formula, system, method, remark, thermochemical threshold energy at 0 K [eV]
the gas-phase ion-pair formation e⁻ + AlCl2(NEt2) → AlCl(NEt2)⁺ + Cl⁻ + e⁻, -, PBE0-D3(BJ)//ωB97X-D3(BJ), not checked against measurements, 7.91
CO⁺ + IrH + 2e⁻ fragmentation channel of gas-phase IrH(CO) under electron impact, -, B2GP-PLYP-D3(BJ)//ωB97X-D3(BJ), "not checked against measurements; includes a large, rough spin-orbit shift", 16.70
ion-pair production in the gas phase (e + WO(NH2)2 → W(NH2)2⁺ + O⁻ + e), -, B2GP-PLYP-D3(BJ)//ωB97X-D3(BJ), not checked against measurements, 13.34
dissociative electron attachment to gas-phase In(OH)2 forming OH⁻ and In(OH), -, CCSD(T)//ωB97X-D3(BJ), not checked against measurements, -0.08
gas-phase dissociative electron attachment e⁻ + Ru(allyl)2(CO)2 → Ru(allyl)(CO)2⁻ + allyl, -, PBE0-D3(BJ)//ωB97X-D3(BJ), not checked against measurements, 0.62
gas-phase DEA reaction WHCl + e⁻ → WH + Cl⁻, -, r2SCAN-D4//ωB97X-D3(BJ), not checked against measurements, 0.83
gas-phase dissociative electron attachment e⁻ + Mo(iPrCp)H2 → MoH2 + iPrCp⁻, -, r2SCAN-D4//ωB97X-D3(BJ), not checked against measurements, 1.59
gas-phase ion-pair formation e⁻ + Al(NEtMe2) → Al⁻ + NEtMe2⁺ + e⁻, -, CCSD(T)//ωB97X-D3(BJ), not checked against measurements, 7.92
the gas-phase dissociative ionization e⁻ + Ir(allyl)2 → Ir(allyl)⁺ + allyl + 2 e⁻, -, CCSD(T)//ωB97X-D3(BJ), not checked against measurements, 10.67
gas-phase ion-pair formation e⁻ + GeHMe2 → GeMe2⁺ + H⁻ + e⁻, -, B2GP-PLYP-D3(BJ)//ωB97X-D3(BJ), not checked against measurements, 9.55
"e + CoCl2(AsH3) → Cl + CoCl(AsH3)+ + 2e (dissociative ionization, gas phase)", -, r2SCAN-D4//ωB97X-D3(BJ), not checked against measurements, 11.30
gas-phase ion-pair process e⁻ + SiCl3(OH) → SiCl3⁺ + OH⁻ + e⁻, -, PBE0-D3(BJ)//ωB97X-D3(BJ), not checked against measurements, 11.65
gas-phase dissociative ionization e⁻ + GeHEt2 → GeHEt⁺ + C2H5 + 2 e⁻, -, ωB97M-V//ωB97X-D3(BJ), not checked against measurements, 10.06
the gas-phase dissociative ionization e⁻ + SO(OH) → S(OH) + O⁺ + 2 e⁻, -, CCSD(T)//ωB97X-D3(BJ), not checked against measurements, 18.38
gas-phase dissociative ionization e⁻ + ReMe3 → ReMe2 + CH3⁺ + 2 e⁻, -, r2SCAN-D4//ωB97X-D3(BJ), not checked against measurements, 12.94
the gas-phase dissociative ionization e⁻ + HfCl(NH2)3 → HfCl(NH2)2⁺ + NH2 + 2 e⁻, -, r2SCAN-D4//ωB97X-D3(BJ), not checked against measurements, 10.89
dissociative electron attachment to gas-phase RuCl2(CO)3 yielding RuCl(CO)3⁻ + Cl, -, B2GP-PLYP-D3(BJ)//ωB97X-D3(BJ), not checked against measurements, -0.22
the gas-phase dissociative ionization e⁻ + Hf(MeCp)(NMe2)2 → Hf(MeCp)(NMe2) + NMe2⁺ + 2 e⁻, -, B2GP-PLYP-D3(BJ)//ωB97X-D3(BJ), "not checked against measurements; a ground state's spin is unsure; the ion is taken intact, though it has a lower isomer", 12.89
the gas-phase dissociative ionization e⁻ + AlH2(vinyl) → AlH2 + C2H3⁺ + 2 e⁻, -, r2SCAN-D4//ωB97X-D3(BJ), not checked against measurements, 12.34
the gas-phase ion-pair formation e⁻ + GeF4(NHMe2) → GeF4⁻ + HNMe2⁺ + e⁻, -, B2GP-PLYP-D3(BJ)//ωB97X-D3(BJ), not checked against measurements, 7.79
dissociative electron attachment to gas-phase CHFBr2 yielding CHFBr⁻ + Br, -, CCSD(T)//ωB97X-D3(BJ), not checked against measurements, 1.35
the gas-phase dissociative ionization e⁻ + iPrOH → iPr + OH⁺ + 2 e⁻, parent molecule: isopropanol, ωB97M-V//ωB97X-D3(BJ), -, 16.98
gas-phase dissociative electron attachment e⁻ + TiCl2(OMe)2 → TiCl(OMe)2⁻ + Cl, -, r2SCAN-D4//ωB97X-D3(BJ), not checked against measurements; a ground state's spin is unsure, 3.98
"gas-phase dissociative ionization e⁻ + 1,3,5-C6H3F3 → C6H2F3 (SMILES Fc1[c]c(F)cc(F)c1) + H⁺ + 2 e⁻", "parent molecule: 1,3,5-trifluorobenzene", B2GP-PLYP-D3(BJ)//ωB97X-D3(BJ), this method's mean absolute error is over its lab check's limit, 18.63